crystal, symmetry, theory, result
Cu2Ca6Si7, C2/m, r²SCAN, interband ε2 at 3 eV 13; interband ε2 at 5 eV 7.0
Al2PdRu, Fm-3m, r²SCAN, interband ε2 at 0.5 eV 34; interband ε2 at 0.75 eV 31; interband ε2 at 1 eV 24; interband ε2 at 1.25 eV 21; interband ε2 at 1.5 eV 19; interband ε2 at 2 eV 14
Sc4Ru5Sn, P4/mmm, r²SCAN, interband ε2 at 0.5 eV 59; interband ε2 at 0.75 eV 27; interband ε2 at 1 eV 10; interband ε2 at 1.25 eV 7.7; interband ε2 at 1.5 eV 7.1; interband ε2 at 2 eV 9.5
LaCuSi, Immm, r²SCAN, interband ε2 at 0.5 eV 48; interband ε2 at 0.75 eV 32; interband ε2 at 1 eV 25; interband ε2 at 1.25 eV 24; interband ε2 at 1.5 eV 16; interband ε2 at 2 eV 15
Cu2MgLa8, C2/m, r²SCAN, interband ε2 at 0.5 eV 93; interband ε2 at 0.75 eV 65; interband ε2 at 1 eV 47; interband ε2 at 1.25 eV 40; interband ε2 at 1.5 eV 33; interband ε2 at 2 eV 21
GaLaP, C2/m, r2SCAN+rVV10, interband ε2 at 3 eV 9.9; interband ε2 at 5 eV 9.1
ScZr2ZnN, P4/mmm, r²SCAN, interband ε2 at 3 eV 16; interband ε2 at 5 eV 6.1
CuCa2P, Amm2, r²SCAN, interband ε2 at 3 eV 8.3; interband ε2 at 5 eV 6.2
PtPdCa2, Fm-3m, r²SCAN, interband ε2 at 3 eV 5.0; interband ε2 at 5 eV 3.7
Au6CuPt2, C2/m, r²SCAN, interband ε2 at 0.5 eV 42; interband ε2 at 0.75 eV 27; interband ε2 at 1 eV 22; interband ε2 at 1.25 eV 22; interband ε2 at 1.5 eV 21; interband ε2 at 2 eV 16
Nb6PtGe, Pm-3, r²SCAN, interband ε2 at 3 eV 18; interband ε2 at 5 eV 11
AlIrNiSc, F-43m, r²SCAN, interband ε2 at 0.5 eV 38; interband ε2 at 0.75 eV 53; interband ε2 at 1 eV 30; interband ε2 at 1.25 eV 16; interband ε2 at 1.5 eV 12; interband ε2 at 2 eV 8.8